First-principles data

Task: estimate the HSE result for the Na vacancy in trisodium arsenide in P6_3/mmc, no. 194 (4f position, fractional coordinates 1/3, 2/3, 0.58) (remark: further charges may be stable).
Answer: E(1−/0) - E_VBM 0.12 eV and E_CBM - E(1−/0) 0.62 eV

Q: What does HSE give for a H–vacancy defect pair (H_i–V_Sc) in cubic scandium sesquioxide in Ia-3, no. 206?
A: The binding energy Eb for EF at midgap (isolated defects minus complex) is 1.99 eV, the binding energy Eb for EF at the CBM (isolated defects minus complex) is -0.74 eV and the binding energy Eb for neutral defects (isolated defects minus complex) is 5.06 eV.

Q: What does HSE give for As diffusing interstitially in α-quartz silicon(IV) oxide (q=+1, unpaired electrons: 2) (remark: The lowest form's or the saddle's largest moves, in the smaller cell and then in HSE06, add up to over 0.8 Å, so HSE06's value is less sure)?
A: The ΔEm ([0 0 1] direction) is 0.20 eV.

Task: estimate the r²SCAN+rVV10 result for the (201) surface of beta-PbO in Pbcm (ending in Pb over half a plane of O and Pb, from the bulk band edges).
Answer: conduction band minimum below the vacuum level 2.77 eV

Q: What does r²SCAN+rVV10 with HSE06 band edges give for a Si-on-Se antisite defect in silicon(IV) selenide in P2_1/c, no. 14 (Wyckoff 4e, fractional coordinates (0.16, 0.03, 0.2), defect formation energy minimized over allowed chemical potentials)?
A: The E_f(q = +2, EF = E_VBM) is 1.60 eV, the E_f(q = +1, EF = E_VBM) is 1.56 eV, the E_f(q = 0, EF = E_VBM) is 2.08 eV, the E_f(q = -1, EF = E_VBM) is 4.14 eV and the E_f(q = -2, EF = E_VBM) is 6.78 eV.

Q: What does r²SCAN give for the (0001) surface of Ti6Si2P in P-62m (ending in Ti3Si2 over Ti3P)?
A: The workfunction is 3.91 eV.

Q: What does r²SCAN with HSE06 band edges give for Be vacancy in HgBeSe2 in I-42d (in the growth that favours it most)?
A: The E_f(q = -2, EF = E_VBM) is 2.65 eV.

Q: What does r²SCAN give for Lu4Ba3O9 in R3, no. 146?
A: The energy above hull (E_hull) is 0.0 meV per atom, the E_coh is 6.55 eV/atom and the density is 8.07 g/cm³.

Task: estimate the HSE result for a Ca-on-Ti antisite defect in Ti3Ca2O8 in C2/m, no. 12 (site multiplicity 4, Wyckoff letter h, frac. coords 0 0.27 0.5) (remark: further charges may be stable).
Answer: E(2−/1−) - E_VBM 0.95 eV and E_CBM - E(2−/1−) 3.47 eV

Task: estimate the HSE result for the (001) surface of Sr2Ti6O13 in C2/m (ending in Sr (out of SrTi) over O, from the bulk band edges).
Answer: conduction band minimum below the vacuum level 1.69 eV

Q: What does HSE give for a La3NS3(001) slab in Pnma, no. 62 (a half-occupied layer of S termination above S, from the bulk band edges)?
A: The conduction band minimum below the vacuum level is 3.80 eV.

Task: estimate the r²SCAN with HSE06 band edges result for the O vacancy in spinel zinc indate in Fd-3m, no. 227 (remark: further charges may be stable).
Answer: ZPL for capture of a valence-band hole (initial charge state +1) 2.23 eV, relaxation energy for hole capture in charge state +1 0.73 eV, average vibrational quantum for hole capture by a center of charge +1 43 meV, lower limit on the Huang–Rhys factor for hole capture by a center of charge +1 16.8, classical barrier ΔEb for non-radiative hole capture in the +1 charge state 0.78 eV and emission peak energy for radiative hole capture in charge state +1 1.50 eV